* fluorine-terminated m-HfO2(001) with a bridging F density of 7.6 nm⁻², C atom (in C5HF6O2; bonded to O and 2 C; one of 2 alike) of reacted hexafluoroacetylacetone (enol) (split into C5HF6O2 (on Hf) and H (on O)), adsorbate coverage of 0.95 per nm²: r2SCAN on r2SCAN+rVV10 geometries (remark: one of several forms of this termination; the surface is metastable, as it has a lower form; other products may be lower; less sure, as electrons probably drifted into a level that the hole pulls down) Bader atomic charge q(C) in the core-hole final state, hole charge counted -0.26 e, core-hole-induced increase in the adsorbate's Bader electron count (overestimates CT) 0.18